Calculated properties

Compound, Symmetry, System, Theory, Calculated bandgap energy [eV], measured
TlK₂RbBr₄, P2/m, (001) in-plane biaxial strain of +2.4%, HSE06, 4.64, -
PtSnTiS₆, R3, (0001) in-plane biaxial strain of +1.2%, r2SCAN+D3(BJ), 0.63, -
Li₂CaBaP₂, P3̄m1, -, M05, 2.19, -
wurtzite CdSe, P6₃mc, (112̄0) in-plane biaxial strain of +0.8%, HSE06, 1.49, unstrained CdSe (P63mc): band gap = 1.7 eV (bulk)
K₄OCl₂, I4/mmm, -, HSE06, 2.18, -
LaCuN, P4/nmm, -, r²SCAN, 0.00, -
ZnGaInO₄, R3m, "ε_[11̄00] = -1.5%, uniaxial", PBEsol, 1.14, unstrained ZnGaInO4 (phase not stated): band gap = 3.4 eV
MoAsP, Pmn2₁, -, TM, 0.00, -